amorphous SiO$_{2}$ with 4.1 OH groups/nm², surface O atom (bonded to Si, and to Hf of the adsorbate; 0.7 Å below the adsorbate-free surface's top heavy atom) beside reacted Hf(OEt)4 (split into C6H15HfO3 (on O) and C2H5O (on Si)), surface coverage 0.34 nm⁻² by r2SCAN ΔSCF on r2SCAN+rVV10 geometries (remark: its lab check passed, but had no case like this; one small patch, and a learned potential made the glass; the surface is metastable, as it has a lower form; other products may be lower) -> BE(O 1s) relative to E$_{vac}$ of the surface prior to adsorption (single-line experimental calibration) 536.16 eV, oxygen 1s core-electron binding energy shift (ΔCEBE) from the same level in the substrate -2.04 eV, O 1s XPS shift due to initial-state effects, measured from the substrate's own peak -1.57 eV, final-state term of ΔE$_{B}$(O 1s) relative to the substrate peak -0.47 eV